Computed values

compound; system; method; remark; core-level shift (CLS) of O 1s from its mean binding energy inside the pristine (defect-free) amorphous InGaZn4O7 [eV]
amorphous Al2O3 on amorphous InGaZn4O7; "O atom (bonded to 2 Zn at 1.89 to 1.96 Å and 1 In at 2.01 Å; 4.7 Å from the defect's centre; 6.3 Å into the amorphous InGaZn4O7 from the interface) at N on O's site with added H (charge 0; 6.8 Å into the amorphous InGaZn4O7 from the interface) in a stack"; HSE06 ΔSCF; "atoms' shifts narrowly missed their lab check; one small model of the interface; includes a wider rearrangement of the stack"; -0.54